Simulation summary

baddeleyite (zirconium dioxide), pair made of silicon incorporated on the zirconium sublattice and germanium incorporated on the zirconium sublattice, in its lowest form at each charge by DFT-HSE06 (remark: the supercell may bias an open shell's anisotropy; not checked against measurements) -> lowest principal value of the defect elastic dipole, q = +1, Fermi energy at the valence-band maximum (expansion positive) -11.5 eV, elastic dipole tensor, middle principal component, q = +1, E_F at VBM, positive if the defect expands the lattice -7.6 eV, largest principal value of the elastic dipole tensor in charge state +1 with the Fermi level at the VBM (positive for lattice expansion) 2.8 eV
0.5 ML O(3-fold hollow)/Mo(110)-(2×1), surface Mo atom (bonded to 2 O and 10 Mo, and to Co of the adsorbate; 1.0 Å below the adsorbate-free surface's top heavy atom) beside reacted dicobalt hexacarbonyl tert-butylacetylene (rearranged), coverage 0.55 per nm² by r2SCAN ΔSCF on r2SCAN+rVV10 geometries (remark: its lab check passed, but had no case like this; other products may be lower) -> Mo 3d5/2 core-level binding energy relative to E_F (calibrated against one experimental peak) 228.27 eV, Mo 3d5/2 core-level shift with respect to the substrate line 0.37 eV, Mo 3d5/2 initial-state shift vs. the substrate line 0.46 eV, ΔBE_final(Mo 3d5/2) vs. substrate peak -0.09 eV
hydroxylated monoclinic HfO₂(1̄11) with terminal and bridging OH densities of 2.3 and 2.3 nm⁻² respectively, band of the bend of OH bonded to two Hf (the lower in wavenumber of 2 such; 2 modes per cell) at the reacting site before the step O-H* + SiCl4 → O-SiCl3* + HCl, 1.3 nm² cell by DFT-PBEsol (remark: such values missed their lab check in r2SCAN+rVV10) -> intensity-weighted ⟨ν̃_harm⟩ 1015 cm⁻¹
aqueous conversion of [Fe(C2H4NO2)(OH)(H2O)3] (octahedral, quintet, ligand bound by 1 amine N and 1 carboxyl O) to [Fe(C2H4NO2)(OH)(H2O)2] (trigonal bipyramidal, quintet, ligand bound by 1 amine N and 1 carboxyl O), balanced by liquid water; ligand, in any protonation state: glycinate by ωB97M-V/SMD//B3LYP-D4 with 12 explicit outer waters and a learned potential's vibrations (remark: not checked against measurements; unsure by about 10 kJ/mol) -> ΔG° at 25 °C 28.0 kJ mol⁻¹
threefold-coordinated C atom (Si_3≡C•) near the interface of SiO₂ on polar 4H-SiC faces, 0.8 Å into the 4H-SiC from interface 2, the C face, (000-1), of 4H-SiC against SiO2, total charge +1, reaction: C-H → bare C + H on a nearby anion by r2SCAN + transition-state theory with a kT/h prefactor (remark: one path at one site in one model; the products have a lower arrangement; the same calculation in HSE06 missed its lab check) -> zero-point-corrected log10 of the reverse reaction rate in s⁻¹ at 125 °C 10.7, zero-point-corrected log10 of the reverse reaction rate in s⁻¹ at 400 °C 11.8
SiH₃Cl* on Ni/Si-terminated NiSi(111) precovered with 7.8 Ni*/nm², 1.16 nm² cell by rev-vdW-DF2 (remark: an adsorbed state may be short-lived; it may split as it lands) -> shortest Si-Ni distance (adsorbate Si, surface Ni) 2.18 Å, shortest H-Ni distance (adsorbate H, surface Ni) 1.57 Å, shortest Cl-Ni distance (adsorbate Cl, surface Ni) 2.45 Å, largest Si-H bond length inside the adsorbate 1.78 Å, Si–Cl bond length in the adsorbate 2.19 Å
pristine (11̄02) facet of α-phase Al₂O₃, O atom (bonded to C, and to Al of the surface; accepting an H bond from O) of intact adsorbed acetylacetone (enol), coverage 0.82 per nm² by r2SCAN ΔSCF on r2SCAN+rVV10 geometries (remark: at best metastable, as a reacted form is lower) -> E_B(O 1s) (adsorbate-free surface E_vac = 0, calibrated to one experimental line) 538.28 eV, O 1s core-level shift with respect to the substrate line 2.26 eV, O 1s initial-state shift vs. the substrate line 2.22 eV, ΔBE_final(O 1s) vs. substrate peak 0.04 eV
gas-phase ion-pair formation e⁻ + CoCp(SMe2) → CoCp⁻ + Me2S⁺ + e⁻ by r2SCAN-D4//ωB97X-D3(BJ) (remark: not checked against measurements; a structure keeps a stray imaginary mode) -> reaction threshold energy from thermochemistry at 0 K 9.10 eV
indium phosphide, pair made of a phosphorus vacancy and magnesium incorporated on the indium sublattice, charge +1, spin 1/2, about C3v symmetry, nucleus: P with 4 In at 2.55 to 2.56 Å, 6.31 Å from the atom with the most spin, mean of 6 alike by DFT-HSE06 (remark: this charge is never the stable one; the isotropic part lacks core polarization) -> eigenvalue of A(³¹P) closest to zero 12.3 MHz, ³¹P principal hyperfine coupling constant (intermediate in magnitude) 12.7 MHz, largest-magnitude principal value of the ³¹P hyperfine tensor 16.1 MHz
α-quartz silica in #154, pair made of magnesium incorporated on the silicon sublattice and fluorine incorporated on the oxygen sublattice, net spin 1 μB at charge +2 and 0 μB at charge +1 by DFT-HSE06 (remark: it has rearranged away from the named sites; such energies were too low in their lab check) -> vertical emission energy for radiative electron capture at charge state +2 5.66 eV, optical ionization energy (vertical) for hole detrapping from charge +2 2.16 eV
the gas-phase reaction Zn(C2H5)2 → Zn(C2H5) + C2H5 by a collision-limit estimate on PBE0-D3(BJ) with Lindemann falloff (remark: not checked against measurements) -> log10 of the upper-bound rate coefficient in s⁻¹ (300 °C, 100 Pa N₂ buffer gas) -4.3
amorphous In-Ga oxide (In:Ga = 1:2), O atom (bonded to 2 In and 1 Ga; 2.13 Å from the defect) at an O vacancy with two H 3.5 and 4.1 Å away (charge 0; as two H on metals; the missing O was bonded to 1 In and 2 Ga; the metals nearest to the vacant site are Ga at 2.0 Å, In at 2.0 Å, Ga at 2.3 Å, In at 3.0 Å and In at 3.5 Å) by LAK on r2SCAN geometries (remark: such values missed their lab check; a learned potential made the glass) -> C_Q(¹⁷O) 5.72 MHz
tungsten disilicide in #139, interstitial carbon atom, most stable site, C taken from CH4 with release of H2 by RPBE on rescaled r2SCAN geometries (remark: not checked against measurements) -> E_sol (no ZPE) 5.76 eV, energy of dissolution (r2SCAN ZPVE included) 5.24 eV
ligand-exchange pathway from NbI₅ + TiCl₄ to NbClI₄ + TiCl₃I in the gas phase by ωB97M-V//ωB97X-D3(BJ) (remark: not checked against measurements) -> H(products) − H(reactants) at 298 K 0.5 kJ mol⁻¹, reaction Gibbs free energy (T = 100 °C, p = 1 bar) -6.3 kJ mol⁻¹, reaction Gibbs free energy (T = 200 °C, p = 1 bar) -8.2 kJ mol⁻¹, reaction Gibbs free energy (T = 300 °C, p = 1 bar) -10.2 kJ mol⁻¹, reaction Gibbs free energy (T = 400 °C, p = 1 bar) -12.2 kJ mol⁻¹
single Pt atom adsorbed at the B step edge (triangular microfacet) of Rh(111) by transition-state theory on r2SCAN+rVV10 with PBEsol's prefactor (remark: this method missed its lab check on barriers; the slab's magnetism may be an artefact) -> jump rate per path over the step edge to the lower terrace at 25 °C 1600 s⁻¹, jump rate per path over the step edge to the lower terrace at 100 °C 98000 s⁻¹, jump rate per path over the step edge to the lower terrace at 250 °C 1.1e+07 s⁻¹, jump rate per path over the step edge to the lower terrace at 400 °C 1.5e+08 s⁻¹
unmodified iridium (111), ordered monolayer of the thiol C6H6S (R-SH → RS* + ½ H2, R = phenyl), 4.49 molecules per nm², 2 per cell by rev-vdW-DF2 (remark: not checked against measurements) -> substrate work function before coating 5.79 eV
interstitial O in amorphous In-Ga oxide (In:Ga = 2:1), at a site where it rests at charge 0 as a peroxide ion, with O bonded to Ga at 1.92 Å, In at 2.18 Å, and O bonded to In at 2.15 Å, In at 2.26 Å by DD-PBE0 (remark: a learned potential made the glass; not checked against measurements, and a related check on crystals missed; one site in one model) -> E_CBM - E(0/2-) 1.14 eV, E(0/2-) - E_VBM 2.08 eV
gas-phase reaction InH3(py) → InH3 + pyridine, py: pyridine by ωB97M-V//PBE0-D3(BJ) (remark: this method missed its lab check) -> reaction free energy at 500 K and 1 bar 13 kJ mol⁻¹, reaction free energy at 700 K and 1 bar -14 kJ mol⁻¹
*SiH₃CH₃ decomposition to *CH₃ + *SiH₃ over the Si-terminated (110) facet of Mo₃Si already covered by 7.4 Br adatoms per nm², 1.35 nm² cell by optB88-vdW//rev-vdW-DF2 (remark: the same calculation in rev-vdW-DF2 missed its lab check on clean surfaces' barriers; it binds differently on the clean surface) -> transition-state destabilization relative to the clean surface, both energies referenced to the gas (positive = less stable) 1.58 eV
tungsten(VI) oxide in #14, interstitial nitrogen atom by DFT-r2SCAN -> QTAIM charge of the N atom with the defect in the +5 charge state 0.94 e
bare rutile GeO₂(110) slab, etch step CH3F(g) → CH3 (on 1 O) + F (on 1 Ge) (CH3F breaking its C-F bond), 1.07 nm² cell by HSE06-D3(BJ)//r2SCAN+rVV10 (remark: sensitive to the slab's thickness) -> theoretical thin-slab bandgap (before the etch step, surface states included) 3.49 eV, vacuum-aligned HOMO level of the starting slab -9.17 eV, position of the slab's lowest empty level prior to reaction, with the vacuum level set to zero -5.68 eV, theoretical thin-slab band gap including surface states at the transition state 3.21 eV, theoretical HOMO–LUMO gap of the thin slab with the reaction products adsorbed, including surface states 3.55 eV
amorphous Al₂O₃/amorphous InGa₃Zn₂O₈ heterostructure, O atom (bonded to 1 Al at 1.74 Å, 1 Zn at 1.97 Å and 1 In at 2.18 Å; 3.1 Å from the defect's centre; 2.0 Å into the amorphous InGa3Zn2O8 from the interface) at an O vacancy with added S (charge 0; 0.6 Å into the amorphous Al2O3 from the interface) in a stack by HSE06 ΔSCF (remark: atoms' shifts narrowly missed their lab check; one small model of the interface; includes a wider rearrangement of the stack) -> O 1s BE shift vs. the same atom without the defect 0.33 eV
amorphous mixed oxide of indium, gallium and zinc in the atomic proportions 1:3:2, Ga atom (bonded to 5 O; 2.89 Å from the defect) at interstitial H (charge +1; as a hydroxyl; nearest metals Zn at 2.2 Å, Zn at 2.4 Å, In at 2.6 Å, Zn at 2.6 Å and Ga at 2.9 Å) by HSE06 on r2SCAN geometries (remark: such values missed their lab check; a learned potential made the glass) -> ⁷¹Ga C_Q 33.0 MHz
GaAlAs2 (P-4m2) with Te on 1.56% of the As sites (3.4×10²⁰ cm⁻³), ordered alloy, periodic array of neutral dopants, at the undoped r2SCAN lattice, no spin-orbit coupling by DFT-r2SCAN (remark: not checked against measurements) -> number of free electrons per dopant atom 1